Calculated properties

The initial uptake of bis(cyclopentadienyl)ruthenium with no inhibitor on a-WO$_{3}$ (4.1 OH/nm², model of W native oxide) vs. a-SiO$_{2}$ (4.1 OH/nm²) (10 Pa precursor partial pressure) was studied in transition-state theory on r2SCAN+rVV10 (no better than guessing on published processes) (remark: this method missed its lab check on sticking probabilities; first steps on ideal surfaces, not a film's selectivity; one patch of a glass that a learned potential made; the slab has a lower form; this approach missed its lab check on selectivity; uptake on oxidised W is rough), where its log10 of the uptake rate on oxidised W over that on SiO$_{2}$ at 150 °C equals 12.1, its log10 of the uptake rate on oxidised W over that on SiO$_{2}$ at 250 °C equals 9.0 and its log10 of the uptake rate on oxidised W over that on SiO$_{2}$ at 350 °C equals 6.9.